Compound & Case & Method & Remark & Initial-state Ga 1s binding-energy shift (relative to its element's mean in the defect-free film) [eV] & Initial-state Ga 1s binding-energy shift (relative to the same atom without the defect) [eV] \\
\hline
amorphous In-Ga oxide (In:Ga = 1:2) & Ga atom (bonded to 4 O; 3.84 Å from the defect) at an O vacancy holding two H (charge +2; as one H on metal and a hydroxyl; the missing O was bonded to 2 Ga; nearest metals Ga at 1.8 Å, Ga at 2.0 Å, Ga at 2.7 Å, In at 3.3 Å and In at 3.5 Å) & r2SCAN & not checked against measurements; a learned potential made the glass; without the cell's charged background, about 0.2 eV higher per unit of positive charge; with the core hole its sign may differ & -0.04 & -0.05 \\
low-density a-InGaZnO$_4$ (ρ = 4.75 g/cm³) & Ga atom (bonded to 4 O; 3.93 Å from the defect) at an O vacancy (charge 0; the missing O was bonded to 2 In and 1 Ga; nearest metals Ga at 1.4 Å, In at 2.0 Å, In at 2.0 Å, Ga at 3.1 Å and Zn at 3.1 Å) & r2SCAN & not checked against measurements; a learned potential made the glass; with the core hole its sign may differ & -0.12 & -0.26 \\
amorphous oxide with a metal composition of In:Ga:Zn = 1:3:2 & Ga atom (bonded to 4 O; 3.15 Å from the defect) at an O vacancy holding one H (charge +1; as H on metal; the missing O was bonded to 2 Ga and 1 Zn; nearest metals Ga at 1.8 Å, Zn at 2.0 Å, Ga at 2.8 Å, Zn at 3.3 Å and Ga at 3.5 Å) & r2SCAN & not checked against measurements; a learned potential made the glass; includes a lasting rearrangement of the glass; without the cell's charged background, about 0.2 eV higher per unit of positive charge; with the core hole its sign may differ & -0.13 & -0.14 \\
amorphous GaZnO_x (Ga/Zn = 2/1) & Ga atom (bonded to 4 O; 3.73 Å from the defect) at an O vacancy holding one H (charge -1; as H on metal; the missing O was bonded to 3 Ga; nearest metals Ga at 1.2 Å, Ga at 1.8 Å, Ga at 2.8 Å, Ga at 2.9 Å and Zn at 3.5 Å) & r2SCAN & not checked against measurements; a learned potential made the glass; metals trap two of the electrons; without the cell's charged background, about 0.2 eV higher per unit of positive charge; with the core hole its sign may differ & 0.03 & 0.12 \\
amorphous In-Ga oxide (In:Ga = 1:1) & Ga atom (bonded to 4 O; 2.28 Å from the defect) at interstitial H (charge -1; as a hydroxyl; nearest metals Ga at 2.3 Å, Ga at 2.5 Å, In at 2.5 Å, In at 3.2 Å and In at 3.2 Å) & r2SCAN & not checked against measurements; a learned potential made the glass; metals trap two of the electrons, and in HSE06 such forms are almost never as stable as charge +1; includes a lasting rearrangement of the glass; without the cell's charged background, about 0.2 eV higher per unit of positive charge; with the core hole its sign may differ & -0.04 & -0.03 \\
amorphous oxide with a metal composition of In:Ga:Zn = 1:4:1 & Ga atom (bonded to 6 O; 3.83 Å from the defect) at an O vacancy holding one H (charge -1; as H on metal; the missing O was bonded to 2 Ga; nearest metals Ga at 1.9 Å, Ga at 2.3 Å, Zn at 2.6 Å, Ga at 2.9 Å and Zn at 3.0 Å) & r2SCAN & not checked against measurements; a learned potential made the glass; metals trap two of the electrons, and in HSE06 such forms are almost never as stable as charge +1; without the cell's charged background, about 0.2 eV higher per unit of positive charge; with the core hole its sign may differ & -0.76 & -0.15 \\
amorphous oxide with a metal composition of In:Ga:Zn = 5:1:6 & Ga atom (bonded to 5 O; to 4 O without the defect; 3.44 Å from the defect) at an O vacancy holding one H (charge +1; as H on metal; the missing O was bonded to 4 Zn; nearest metals Zn at 1.9 Å, Zn at 1.9 Å, Zn at 1.9 Å, Zn at 2.2 Å and Ga at 3.4 Å) & r2SCAN & not checked against measurements; a learned potential made the glass; without the cell's charged background, about 0.2 eV higher per unit of positive charge; with the core hole its sign may differ & -0.32 & -0.14 \\
amorphous Ga-Zn oxide (Ga:Zn = 1:1) & Ga atom (bonded to 4 O; 3.82 Å from the defect) at interstitial H (charge +1; as a hydroxyl; nearest metals Zn at 2.3 Å, Ga at 2.6 Å, Ga at 2.6 Å, Zn at 2.6 Å and Zn at 2.7 Å) & r2SCAN & not checked against measurements; a learned potential made the glass; without the cell's charged background, about 0.2 eV higher per unit of positive charge; with the core hole its sign may differ & 0.10 & 0.07 \\
amorphous form of Ga$_2$O$_3$ & Ga atom (bonded to 4 O; 2.25 Å from the defect) at interstitial H (charge -1; as a hydroxyl; nearest metals Ga at 2.3 Å, Ga at 2.5 Å, Ga at 2.7 Å, Ga at 2.8 Å and Ga at 3.0 Å) & r2SCAN & not checked against measurements; a learned potential made the glass; metals trap two of the electrons; includes a lasting rearrangement of the glass; without the cell's charged background, about 0.2 eV higher per unit of positive charge; with the core hole its sign may differ & 0.18 & 0.22 \\
amorphous In-Ga oxide (In:Ga = 1:5) & Ga atom (bonded to 4 O; 3.30 Å from the defect) at interstitial H (charge -1; as H on metal; nearest metals Ga at 1.6 Å, Ga at 2.3 Å, Ga at 2.4 Å, Ga at 2.9 Å and In at 3.2 Å) & r2SCAN & not checked against measurements; a learned potential made the glass; usually not the lowest form at this charge; without the cell's charged background, about 0.2 eV higher per unit of positive charge; with the core hole its sign may differ & -0.09 & 0.01 \\
amorphous oxide with a metal composition of In:Ga:Zn = 2:3:1 & Ga atom (bonded to 4 O; 2.55 Å from the defect) at interstitial H (charge +1; as a hydroxyl; nearest metals Ga at 2.4 Å, In at 2.5 Å, Ga at 2.5 Å, Ga at 2.8 Å and Ga at 3.0 Å) & r2SCAN & not checked against measurements; a learned potential made the glass; includes a lasting rearrangement of the glass; without the cell's charged background, about 0.2 eV higher per unit of positive charge; with the core hole its sign may differ & 0.13 & 0.06 \\
amorphous oxide with a metal composition of In:Ga:Zn = 1:3:6 & Ga atom (bonded to 5 O; to 4 O without the defect; 3.81 Å from the defect) at an O vacancy with one H 2.9 Å away (charge -1; as H on metal; the missing O was bonded to 1 Ga and 3 Zn; the metals nearest to the vacant site are Zn at 1.7 Å, Ga at 1.7 Å, Zn at 1.7 Å, Zn at 2.6 Å and Zn at 2.9 Å) & r2SCAN & not checked against measurements; a learned potential made the glass; metals trap two of the electrons, and in HSE06 such forms are almost never as stable as charge +1; without the cell's charged background, about 0.2 eV higher per unit of positive charge; with the core hole its sign may differ & 0.11 & 0.10 \\
amorphous GaZnO_x (Ga/Zn = 1/5) & Ga atom (bonded to 4 O; 3.69 Å from the defect) at an O vacancy (charge 0; the missing O was bonded to 1 Ga and 3 Zn; nearest metals Ga at 1.6 Å, Zn at 1.7 Å, Zn at 2.6 Å, Zn at 2.8 Å and Ga at 3.2 Å) & r2SCAN & not checked against measurements; a learned potential made the glass; with the core hole its sign may differ & -0.05 & -0.05 \\
amorphous InGaO_x (In/Ga = 2/1) & Ga atom (neighbours O at 1.87, 1.89, 1.90 and 1.93 Å; H at 1.86 Å; nearest metal In at 3.12 Å; 1.86 Å from the defect) at an O vacancy holding one H (charge -1; as H on metal; the missing O was bonded to 2 In and 1 Ga; nearest metals Ga at 1.9 Å, In at 2.1 Å, In at 2.3 Å, In at 3.2 Å and Ga at 3.3 Å) & r2SCAN & not checked against measurements; a learned potential made the glass; metals trap two of the electrons, and in HSE06 such forms are almost never as stable as charge +1; without the cell's charged background, about 0.2 eV higher per unit of positive charge; with the core hole its sign may differ & 0.12 & 0.01 \\
amorphous oxide with a metal composition of In:Ga:Zn = 1:2:1 & Ga atom (bonded to 4 O; 2.64 Å from the defect) at interstitial H (charge -1; as a hydroxyl; nearest metals Zn at 2.3 Å, Zn at 2.4 Å, Ga at 2.6 Å, Zn at 2.8 Å and Ga at 3.1 Å) & r2SCAN & not checked against measurements; a learned potential made the glass; metals trap two of the electrons, and in HSE06 such forms are almost never as stable as charge +1; without the cell's charged background, about 0.2 eV higher per unit of positive charge; with the core hole its sign may differ & 0.11 & -0.03 \\
amorphous GaZnO_x (Ga/Zn = 5/1) & Ga atom (bonded to 4 O; 3.72 Å from the defect) at interstitial H (charge +1; as a hydroxyl; nearest metals Ga at 2.4 Å, Ga at 2.5 Å, Ga at 2.5 Å, Zn at 3.0 Å and Ga at 3.1 Å) & r2SCAN & not checked against measurements; a learned potential made the glass; without the cell's charged background, about 0.2 eV higher per unit of positive charge; with the core hole its sign may differ & 0.17 & 0.07 \\